{"compound": "Ni2CoO6", "space_group": "P-31m", "method": "r2SCAN+rVV10", "volume [Å³/atom]": 9.6}